First-principles data

Within PW91, Pd2HgAg (C2/m) is found to have a density of states at the Fermi level of 0.498 states/eV per atom and a mean Fermi velocity of 5.734 10⁵ m/s.
ordered Ta₀.₅Nb₀.₅C (No. 187) (+1.5% biaxial strain parallel to (101̄0)) was studied in r²SCAN, where its density of states at the Fermi level equals 0.787 states/eV per atom and its mean Fermi velocity equals 3.745 10⁵ m/s.
LaCo₂As₂ (No. 139) (+3% (001) biaxial strain, out-of-plane dimension fixed) was studied in DFT-LDA, where its density of states at the Fermi level equals 0.652 states/eV per atom, its spin polarisation near the Fermi level equals -13.14 %, its largest spin moment on one atom equals 0.754 μB and its mean in-plane stress, positive in tension equals 8.340 GPa.
Within GGA-PBE, Pt₃Cd₄ (No. 12) (-1% biaxial strain parallel to (001)) is found to have a density of states at the Fermi level of 0.415 states/eV per atom, an energy relative to the unstrained cell of 0.988 meV/atom and a mean in-plane stress, positive in tension of -0.786 GPa.
PdPbBi (I4mm) (+1.5% biaxial strain in the (001) plane) was studied in r²SCAN, where its density of states at the Fermi level equals 0.404 states/eV per atom and its mean Fermi velocity equals 9.080 10⁵ m/s.
LuSe (F-43m) was studied in BLYP, where its density of states at the Fermi level equals 0.517 states/eV per atom and its mean Fermi velocity equals 5.779 10⁵ m/s.
Within DFT-LDA, Pt2CoNiSi4 (Pm) is found to have a density of states at the Fermi level of 0.290 states/eV per atom.
Ti₂S₃O (No. 38) was studied in DFT-LDA, where its density of states at the Fermi level equals 0.072 states/eV per atom.
Within GGA-PBEsol, ZrTaNbVC₄ (No. 160) (+3% (0001) biaxial strain, out-of-plane dimension fixed) is found to have a density of states at the Fermi level of 0.478 states/eV per atom, an energy relative to the unstrained cell of 40.67 meV/atom and a mean in-plane stress, positive in tension of 18.70 GPa.
Pb2BiNbO6 (P4/mmm) was studied in GGA-PBEsol, where its density of states at the Fermi level equals 0.210 states/eV per atom.
Within rVV10, Fe₂CoMn (No. 123) is found to have a density of states at the Fermi level of 1.240 states/eV per atom, a mean Fermi velocity of 2.136 10⁵ m/s, a spin polarisation near the Fermi level of -4.25 % and a largest spin moment on one atom of 2.230 μB.
Ta₃Ni₃Ge₂Si (No. 174) was studied in GGA-PBEsol, where its density of states at the Fermi level equals 0.853 states/eV per atom.
Within r²SCAN, Ga₆BSi₂ (No. 189) (remark: doubtful) is found to have a density of states at the Fermi level of 0.389 states/eV per atom.
MnPdAgIn (No. 216) was studied in r²SCAN, where its density of states at the Fermi level equals 0.343 states/eV per atom, its mean Fermi velocity equals 9.309 10⁵ m/s, its spin polarisation near the Fermi level equals -15.53 % and its largest spin moment on one atom equals 4.272 μB.
fluorite-type NiSi₂ was studied in r²SCAN, where its density of states at the Fermi level equals 0.268 states/eV per atom.
Within r²SCAN, Au₇Ag (No. 47) (under uniaxial strain of +1.5% in the [001] direction, other dimensions fixed) is found to have a density of states at the Fermi level of 0.275 states/eV per atom.
Within r2SCAN+rVV10, Ge₂BiGaTe₅ (No. 156) (pressure: 3 GPa) is found to have a density of states at the Fermi level of 0.148 states/eV per atom.
Within rVV10, MoReS₄ (No. 187) is found to have a density of states at the Fermi level of 0.891 states/eV per atom.
Cr₂MoCN₂ (No. 38) was studied in GGA-PBE, where its density of states at the Fermi level equals 0.612 states/eV per atom.
Within DFT-LDA, a 2D sheet of TaS₂ is found to have a density of states at the Fermi level of 0.485 states/eV per atom.
antiperovskite Fe₃NiN was studied in GGA-PBE, where its density of states at the Fermi level equals 1.150 states/eV per atom, its spin polarisation near the Fermi level equals -36.48 % and its largest spin moment on one atom equals 2.170 μB.
CoNi₃Si₄ (No. 146) was studied in DFT-LDA, where its density of states at the Fermi level equals 0.247 states/eV per atom.
Within GGA-PBE, Mn2NiSn (Ama2) is found to have a density of states at the Fermi level of 0.804 states/eV per atom, a spin polarisation near the Fermi level of -10.93 % and a largest spin moment on one atom of 2.703 μB.
Si₄Ge₃C (No. 215) (+3% biaxial strain parallel to (001)) was studied in r2SCAN+rVV10, where its density of states at the Fermi level equals 0.046 states/eV per atom, its energy relative to the unstrained cell equals 18.70 meV/atom and its mean in-plane stress, positive in tension equals 5.340 GPa.
TiMoS₄ (No. 187) (pressure: 0.5 GPa) was studied in PBE+D3(BJ), where its density of states at the Fermi level equals 0.244 states/eV per atom.
Ge2Ga2Te5 (P-3m1) was studied in r²SCAN, where its density of states at the Fermi level equals 0.331 states/eV per atom.
TiCoCu2 (P4mm) (+1% biaxial strain in the (001) plane) was studied in GGA-PBEsol, where its density of states at the Fermi level equals 0.469 states/eV per atom, its mean Fermi velocity equals 3.429 10⁵ m/s, its energy relative to the unstrained cell equals 2.091 meV/atom and its mean in-plane stress, positive in tension equals 2.963 GPa.
SmAuSn (No. 186) was studied in r2SCAN+D3(BJ), where its density of states at the Fermi level equals 2.290 states/eV per atom, its spin polarisation near the Fermi level equals 79.35 % and its largest spin moment on one atom equals 5.234 μB.
Within GGA-PBE, CoAg (Pm-3m) is found to have a density of states at the Fermi level of 1.061 states/eV per atom, a mean Fermi velocity of 3.152 10⁵ m/s, a spin polarisation near the Fermi level of -73.95 %, a largest spin moment on one atom of 1.844 μB and an energy relative to the Cmmm structure of 64.51 meV/atom.
Hf (No. 225) was studied in rSCAN, where its density of states at the Fermi level equals 1.344 states/eV per atom and its mean Fermi velocity equals 4.696 10⁵ m/s.
Within GGA-PBEsol, Ga₂SbBi (No. 160) is found to have a density of states at the Fermi level of 0.037 states/eV per atom.
ordered Mo₀.₂₅W₀.₇₅ (No. 225) (cell parameters taken from TaW₃) was studied in GGA-PBEsol (remark: doubtful: the k-mesh, or the interpolation on it, may be too coarse), where its density of states at the Fermi level equals 0.541 states/eV per atom and its mean Fermi velocity equals 4.930 10⁵ m/s.